Computed values

Within r²SCAN, a (221)-oriented surface of NiP [Cmc2_1] (NM calculation) is found to have a surface energy per unit area of 1.13 J/m^2.